We ran r²SCAN + T-matrix and Boltzmann transport on oxygen-site boron in bixbyite In2O3 (Ia-3) (q = +5, off-site relaxation to a geometry resembling B_i + neighboring vacancy, w/o free-carrier scattering) (remark: this method missed its lab check on dopants that give free carriers; the defect's scattering is probably a little low; rough, as it's largely extrapolated to long waves) and found that its κ_lat(300 K) at a defect concentration of 1×10²¹ cm⁻³ is 4.19 W/(m K).
When gallium-site iron in beta-Ga2O3 (C2/m) (octahedral Ga site, charge state +1, 2 unpaired electrons, no free-carrier scattering, 1×10²⁰ cm⁻³, direction-averaged) is calculated with r²SCAN + T-matrix and Boltzmann transport (remark: this method missed its lab check on dopants that give free carriers; the defect's scattering is probably a little low; leaves out scattering by the defect's spin or reorientation; the change in the bonds probably reaches beyond the atoms calculated), the lattice contribution to thermal conductivity at 300 K including boundary scattering with Lb = 20 nm is 5.82 W/(m K), the lattice contribution to thermal conductivity at 300 K including boundary scattering with Lb = 100 nm is 9.56 W/(m K) and the lattice contribution to thermal conductivity at 300 K including boundary scattering with Lb = 1000 nm is 14.6 W/(m K).
We ran HSE06 (partly with r²SCAN force constants) + T-matrix and Boltzmann transport on a carbon interstitial in β-Si3N4 (P6_3/m) (charge state -2, free-carrier scattering neglected, defect concentration 1 × 10²⁰ cm⁻³, directionally averaged) (remark: the same calculation in r2SCAN missed its lab check on dopants that give free carriers; the defect's scattering is probably a little low; this method makes the pure crystal's conductivity far too high) and found that its lattice contribution to thermal conductivity at 300 K including boundary scattering with Lb = 20 nm is 17.5 W/(m K), its lattice contribution to thermal conductivity at 300 K including boundary scattering with Lb = 100 nm is 33.1 W/(m K) and its lattice contribution to thermal conductivity at 300 K including boundary scattering with Lb = 1000 nm is 55.6 W/(m K).
When gallium-site platinum in ZnInGaO4 (R3m) (ordered supercell, defect charge -1, Pt displaced from the lattice site after relaxation, defect density 1e20 cm^-3, excluding scattering by free carriers) is calculated with r²SCAN + T-matrix and Boltzmann transport (remark: this method missed its lab check on dopants that give free carriers; the defect's scattering is probably a little low; the real, disordered material conducts heat much less well), the κL (⊥ c, 300 K) is 18.3 W/(m K) and the κL ∥ c at 300 K is 13.6 W/(m K).
When carbon-site calcium in 4H-SiC (P6_3mc) (4H host, Ca at a hexagonal C site (off-site relaxed), charge +3, 1 unpaired electron, without free-carrier scattering, 1e20 defects per cm³, averaged over all directions) is calculated with r²SCAN + T-matrix and Boltzmann transport (remark: this method missed its lab check on dopants that give free carriers; the defect's scattering is probably a little low; leaves out scattering by the defect's spin or reorientation; may not be converged in the phonon mesh; rough, as its electronic state depends on the k-points), the lattice contribution to thermal conductivity at 300 K including boundary scattering with Lb = 20 nm is 21.2 W/(m K), the lattice contribution to thermal conductivity at 300 K including boundary scattering with Lb = 100 nm is 39.9 W/(m K) and the lattice contribution to thermal conductivity at 300 K including boundary scattering with Lb = 1000 nm is 63.1 W/(m K).
When substitutional zinc in diamond (C) (charge-neutral, N↑ − N↓ = 2) is calculated with PBEsol (partly with r²SCAN force constants) + T-matrix and Boltzmann transport (remark: the same calculation in r2SCAN missed its lab check; leaves out scattering by the defect's spin or reorientation; rough, as it's largely extrapolated to long waves; rough, as its spin state depends on the k-points), the κ_lat(300 K) at a defect concentration of 1×10²¹ cm⁻³ is 46.8 W/(m K).
When an arsenic interstitial in GaP (N_defect = 1e20 cm^-3, charge state -1, free-carrier scattering omitted) is calculated with r²SCAN + T-matrix and Boltzmann transport (remark: this method missed its lab check on dopants that give free carriers; the defect's scattering is probably a little low), the phonon thermal conductivity at 300 K including only the defect's force-constant perturbation and not its mass is 24.8 W/(m K).